{"compound": "AlGaHgS2SeTe", "space_group": "P1, triclinic", "method": "r2SCAN meta-GGA", "static dielectric constant ε0": 12.2}
{"compound": "Cs2AgTaSe4", "space_group": "Fddd", "system": "+2% uniaxial strain along [010], other dimensions held", "method": "GGA-PBEsol", "static dielectric constant ε0": 7.7}
{"compound": "Ca2CdSe4Te2Zn3", "space_group": "P1, triclinic", "method": "r2SCAN meta-GGA", "static dielectric constant ε0": 12.7}
{"compound": "coesite (silica)", "space_group": "C2/c, monoclinic", "system": "+2.4% biaxial strain in the (100) plane", "method": "r2SCAN meta-GGA", "static dielectric constant ε0": 5.0, "measured": "unstrained SiO2 (amorphous): static permittivity 3.75 (300 K)"}
{"compound": "AsIn3Te4Zn", "space_group": "P1, triclinic", "system": "on the lattice of ZnIn3AsSe4", "method": "GGA-PBEsol", "remark": "doubtful", "static dielectric constant ε0": 15.5}
{"compound": "tetragonal perovskite strontium hafnate", "system": "+1.5% biaxial strain in the (110) plane", "method": "GGA-PBEsol", "remark": "doubtful: two programs disagree under PBEsol", "static dielectric constant ε0": 44.5, "measured": "unstrained SrHfO3 (Pnma): static permittivity 31 (ceramic, at 1 MHz)"}
{"compound": "dipotassium diselenide", "space_group": "P6_3/mmc, hexagonal", "method": "r2SCAN meta-GGA", "remark": "doubtful", "static dielectric constant ε0": 6.4}
{"compound": "CsCdBiCl6", "space_group": "P312", "method": "r2SCAN meta-GGA", "static dielectric constant ε0": 8.1}
{"compound": "SrAg2S2", "space_group": "P-3m1", "method": "GGA-PBEsol", "remark": "doubtful", "static dielectric constant ε0": 14.9}
{"compound": "SrAl2Te4", "space_group": "P4/nbm", "system": "-3% biaxial strain in the (110) plane, other dimensions held", "method": "GGA-PBEsol", "remark": "doubtful", "static dielectric constant ε0": 11.8}
{"compound": "CsNO3", "space_group": "Pmmn", "system": "+2% biaxial strain in the (100) plane", "method": "r2SCAN meta-GGA", "static dielectric constant ε0": 5.9, "measured": "unstrained CsNO3 (P31): static permittivity 8.3 (along c, 298 K, at 0.5 MHz)"}
{"compound": "AgCsRbSb", "space_group": "Ama2, orthorhombic", "system": "-1.5% biaxial strain in the (001) plane", "method": "GGA-PBEsol", "remark": "doubtful", "static dielectric constant ε0": 11.7}